First-principles data

According to r²SCAN-D4//ωB97X-D3(BJ), the gas-phase dissociative ionization e⁻ + FeCp(SiH3)(CO)2 → FeCp(CO)2 + SiH3⁺ + 2 e⁻ (remark: not checked against measurements; the double hybrid and the other functionals disagree) has a thermodynamic threshold (T = 0 K) of 10.85 eV.

At the r²SCAN+rVV10 level, MoF6 adsorbed on a full inhibitor layer of acetic acid (bound by AcOH → C2H3O2* + ½ H2; 7.4 per nm²) on pristine W(110) (1.48 nm² cell) (remark: not checked against measurements; the adsorbed precursor is ionized, so this holds only at about one per cell) shows an adsorption energy for molecular (undissociated) adsorption, negative if favourable of -1.72 eV.

At the ωB97M-V//PBE0-D3(BJ) level, gaseous Cu(iPr-amd)2 (iPr-amd: N,N'-diisopropylacetamidinato) shows a ground-state multiplicity of 2.

According to r2SCAN, a Zn atom (bonded to 5 O; 2.89 Å from the defect) at interstitial H (charge -1; as H on metal; nearest metals Zn at 1.6 Å, In at 1.9 Å, Zn at 2.9 Å, In at 3.1 Å and Ga at 3.2 Å) in melt-quenched amorphous InGaZnO4 (quench rate 270 K/ps) (remark: not checked against measurements; a learned potential made the glass; usually not the lowest form at this charge; without the cell's charged background, about 0.2 eV higher per unit of positive charge; with the core hole its sign may differ) has a Zn 1s XPS binding energy shift (initial-state approximation) referenced to the mean of all Zn sites in the defect-free film of -0.11 eV and an initial-state contribution to the Zn 1s binding energy shift, referenced to the same atom with no defect present of -0.05 eV.

According to r²SCAN+rVV10, a C atom (bonded to 3 H and C; one of 2 alike) of intact adsorbed AlMe2(OiPr) on RuAl(110) (clean surface) (coverage 1.00 per nm²) (remark: at best metastable, as a reacted form is lower) has a smallest bonded C–H distance of 1.09 angstrom, a largest bonded C–H distance of 1.12 angstrom, a d(C–C) of 1.51 angstrom and a z − z(top heavy atom of the adsorbate-free surface) of 3.0 angstrom.

According to r²SCAN (VASP), Pb on Si's site at the stacking fault (4,1) on (0001) in SiC (P63mc) (4H polytype, Zhdanov numbers counted towards the Si face, charge 0) has a lead Bader net charge at the nearest site to the fault plane of 1.1 e, a distance from Pb on the site closest to the fault plane to its nearest C neighbor of 2.146 angstrom, a Pb off-site displacement (site nearest the fault plane) of 0.00 angstrom, a Bader charge of Pb far from the fault of 1.1 e, a shortest Pb–C bond length far from the fault of 2.149 angstrom and an off-center displacement of Pb far from the fault of 0.00 angstrom.

At the HSE06 level, the C-vacancy pair (CO–VO) in monoclinic Ga2O3 (charge +1, spin 1/2, on the O site with 3 Ga at a mean 1.91 Å and the O site with 4 Ga at a mean 2.01 Å, about Cs symmetry, nucleus: Ga with 4 O at 1.82 to 1.86 Å, 4.47 Å from the atom with the most spin, mean of 2 alike) (remark: this charge is never the stable one) shows an e²qQ/h for ⁶⁹Ga of 16.4 MHz, a η_EFG of 0.68, a local spin population from Voronoi analysis of 0.003 electrons, a local s-channel spin population (PAW-sphere projection) of 0.001 electrons and a l = 1 component of the spin population in the atom's PAW sphere of 0.002 electrons.

According to PBEsol on HSE06 geometries, a substitutional W atom (WSi) in diamond cubic Si (Fd-3m, #227) (charge 0, spin 1, about Td symmetry, nucleus: Si with 4 Si at 2.36 Å, 3.88 Å from the atom with the most spin, mean of 12 alike) has a local spin population from Voronoi analysis of 0.021 electrons.

According to a collision-limit estimate on ωB97M(2)//PBE0-D3(BJ), the gas-phase reaction ZrMeCl3 → ZrMeCl2 + Cl (remark: not checked against measurements) has a maximum possible log10 k∞ at 200 °C, k∞ in s⁻¹ of -37.1, a maximum possible log10 k∞ at 300 °C, k∞ in s⁻¹ of -27.6 and a maximum possible log10 k∞ at 400 °C, k∞ in s⁻¹ of -20.9.

At the PBEsol ΔSCF on r²SCAN+rVV10 geometries level, a surface Ge atom (bonded to H and 3 Ge; 0.4 Å below the adsorbate-free surface's top heavy atom) beside reacted trisilylamine (split into H8NSi3 (on Ge) and H (on Ge)) on bare Ge(100), with buckled dimers (p(2×2)) (coverage 0.78 per nm²) (remark: its lab check passed, but had no case like this; a 3p hole stands in for the 3d one; other products may be lower) shows a Ge 3d5/2 core-electron binding energy (CEBE) from the adsorbate-free substrate's vacuum level on a scale anchored to one measured line of 33.86 eV and a Ge 3d5/2 binding energy shift relative to the substrate peak of 0.04 eV.

At the r²SCAN+rVV10//rev-vdW-DF2 level, the reaction Mo(CH2CHCHCH2)3(g) + 8 O2(g) → Mo(s) + CH2CHCHCH2(g) + 8 CO2(g) + 6 H2(g) (remark: this method missed its lab check, putting depositions too far uphill) shows a ZPE-uncorrected reaction energy (electronic energies only) of -31.27 eV, a Gibbs free energy of reaction at 200 °C and 1 bar partial pressure of each gas of -35.74 eV, a Gibbs free energy of reaction at 300 °C and 1 bar partial pressure of each gas of -36.49 eV and a Gibbs free energy of reaction at 400 °C and 1 bar partial pressure of each gas of -37.25 eV.

At the ωB97M(2)//PBE0-D3(BJ) level, the gas-phase reaction InMe2(dmp) + NH3 → InMe(NH2)(dmp) + CH4 (dmp: 3-dimethylaminopropyl) (remark: not checked against measurements; the barrier from the reactants' complex may be much higher) shows a ΔH‡ (298 K), one step, relative to separated reactants of 102.4 kJ/mol.